When CuAlTeS (Cc) is calculated with r2SCAN's bands fitted to HSE06's (with spin-orbit coupling), the E_CBM − E_VBM of the bands used (HSE06+SOC) is 2.45 eV. We ran r2SCAN's bands fitted to HSE06's (with spin-orbit coupling) on CuBe2AlTe4 (I-42m) and found that its E_CBM − E_VBM of the bands used (HSE06+SOC) is 2.01 eV. When CuHg2AlTe4 (I-4) (temperature: 900, bands: hse06, carriers: electrons, doping: 19) is calculated with r2SCAN's bands fitted to HSE06's (with spin-orbit coupling), the E_CBM − E_VBM of the bands used (HSE06+SOC) is 0.80 eV. We ran r2SCAN's bands fitted to HSE06's (with spin-orbit coupling) on Mg4ZnSe5 (I-4) (temperature: 600, bands: hse06, carriers: electrons, doping: 19) and found that its E_CBM − E_VBM of the bands used (HSE06+SOC) is 3.28 eV. When ordered AlSb0.125As0.875 (F-43m) is calculated with r2SCAN's bands fitted to HSE06's (with spin-orbit coupling), the E_CBM − E_VBM of the bands used (HSE06+SOC) is 1.53 eV. We ran r2SCAN's bands fitted to HSE06's (with spin-orbit coupling) on Na2Sr3P4 (P2_1/c) and found that its E_CBM − E_VBM of the bands used (HSE06+SOC) is 1.57 eV. We ran r2SCAN's bands fitted to HSE06's (with spin-orbit coupling) on ordered AlSb0.75As0.25 (P-43m) and found that its E_CBM − E_VBM of the bands used (HSE06+SOC) is 1.23 eV. We ran r2SCAN's bands fitted to HSE06's (with spin-orbit coupling) on Cd2SnO4 (Pbam) and found that its E_CBM − E_VBM of the bands used (HSE06+SOC) is 2.05 eV. When AlSiCN (Pmn2_1) (temperature: 600, bands: hse06, carriers: holes, doping: 19) is calculated with r2SCAN's bands fitted to HSE06's (with spin-orbit coupling), the E_CBM − E_VBM of the bands used (HSE06+SOC) is 4.02 eV. We ran r2SCAN's bands fitted to HSE06's (with spin-orbit coupling) on ordered Bi2Se1.5S1.5 (Pmc2_1) and found that its E_CBM − E_VBM of the bands used (HSE06+SOC) is 1.11 eV. When La2Mo3O12 (C2/c) is calculated with r2SCAN's bands fitted to HSE06's (with spin-orbit coupling), the E_CBM − E_VBM of the bands used (HSE06+SOC) is 5.08 eV. When ordered SnSe0.5S0.5 (P2_1/c) (temperature: 600, bands: hse06, carriers: holes, doping: 19) is calculated with r2SCAN's bands fitted to HSE06's (with spin-orbit coupling), the E_CBM − E_VBM of the bands used (HSE06+SOC) is 1.10 eV. When KAlTe2 (I4/mcm) is calculated with r2SCAN's bands fitted to HSE06's (with spin-orbit coupling), the E_CBM − E_VBM of the bands used (HSE06+SOC) is 2.26 eV. We ran r2SCAN's bands fitted to HSE06's (with spin-orbit coupling) on ordered CdSe0.2S0.8 (R3m) and found that its E_CBM − E_VBM of the bands used (HSE06+SOC) is 1.56 eV. We ran r2SCAN's bands fitted to HSE06's (with spin-orbit coupling) on BaCu2GeS4 (P3121) and found that its E_CBM − E_VBM of the bands used (HSE06+SOC) is 2.46 eV. When NaPt2Se3 (P63mc) is calculated with r2SCAN's bands fitted to HSE06's (with spin-orbit coupling), the E_CBM − E_VBM of the bands used (HSE06+SOC) is 1.51 eV.